DFT results

crystal; space group; system; functional; remark; result
cubic Y2O3; Ia-3; vacancy of Y, charge +2, spin 3/2, on the Y site with 6 O at a mean 2.28 Å, about C2 symmetry, nucleus: O with 3 Y at 2.28 to 2.40 Å, with the most spin, mean of 2 alike; HSE06; "the state is in doubt; the ground state is unsure"; "principal ¹⁷O hyperfine value (smallest in size) 28.6 MHz; principal ¹⁷O hyperfine value (middle in size) 29.1 MHz; principal ¹⁷O hyperfine value (largest in size) -99.2 MHz; core-polarization part of the isotropic ¹⁷O hyperfine coupling 35.9 MHz"
a-In-Ga-O (cation ratio In:Ga = 3:1); -; "O atom (bonded to 3 In; to 4 In without the defect; 3.39 Å from the defect) at an O vacancy holding one H (charge -1; as H on metal; the missing O was bonded to 3 In and 1 Ga; nearest metals In at 2.1 Å, Ga at 2.2 Å, In at 2.5 Å, In at 2.7 Å and In at 3.7 Å)"; HSE06 on r2SCAN geometries; "such values missed their lab check; a learned potential made the glass; it may ionize in a larger cell; metals trap two of the electrons, and in HSE06 such forms are almost never as stable as charge +1"; quadrupole coupling C_Q of ¹⁷O 4.91 MHz
monoclinic HfO2; #14; tantalum-for-hafnium substitution, total spin moment of 0 μB in the +1 charge state and 1 μB in the 0 charge state; HSE06; -; "mass-weighted displacement ΔQ between the charge states (+1/0) 1.39 amu^½ Å; largest displacement of an atom between the charge states (+1/0) 0.10 Å"
elementary step cyclo[C(CH(CH3)2)CHCC(CH3)(O)CHCH]* -> cyclo[C(CH(CH2)(CH3))CHCC(CH3)(O)CHCH]* + H* on the Ru(10-15) surface; -; -; harmonic transition-state theory on optB88-vdW//rev-vdW-DF2; the same calculation in rev-vdW-DF2 missed its lab check on barriers; "log10 of the forward rate constant in s⁻¹ (200 °C) 9.6; log10 of the forward rate constant in s⁻¹ (300 °C) 10.2; log10 of the forward rate constant in s⁻¹ (400 °C) 10.6; log10 of the backward rate constant in s⁻¹ (300 °C, per site at unit coverages) 6.1"